Calculated properties

When the complex formed by lanthanum on the hafnium site and yttrium on the hafnium site in ordered Hf₀.₅Zr₀.₅O₂ in Pc (polar orthorhombic phase, Hf and Zr in alternate (001) planes, charge -1, spin 1/2, about C1 symmetry, nucleus: Zr with 7 O at 2.03 to 2.28 Å, 2.07 Å from the atom with the most spin) is calculated with PBEsol on HSE06 geometries (remark: this charge is never the stable one), the quadrupolar coupling constant of ⁹¹Zr is -16.4 MHz and the N↑ − N↓ in the atom's Voronoi cell is -0.009 electrons.